{"compound": "(001)-oriented monoclinic HfO2 on amorphous SiO2", "system": "Si atom (bonded to 4 O at 1.58 to 1.73 Å; 2.6 Å from the defect's centre; 0.7 Å into the amorphous SiO2 from the interface) at an O vacancy (charge +2; 1.9 Å into the amorphous SiO2 from the interface) in a stack", "method": "PBEsol ΔSCF on HSE06 geometries", "remark": "atoms' shifts narrowly missed their lab check; one small model of the interface; includes a wider rearrangement of the stack; the frozen core made Si's shifts 12% too large in test molecules", "core-hole screening part of the silicon 2p XPS peak shift from the mean position inside the defect-free amorphous SiO2 layer [eV]": -0.50}